## α-quartz SiO2 [P3221], Hf on Si's site next to P on Si's site, charge +1, C1 symmetry
RPBE at r2SCAN's lattice results
⟨d(P–O)⟩ over 4 O neighbors of the defect P: 1.549 Å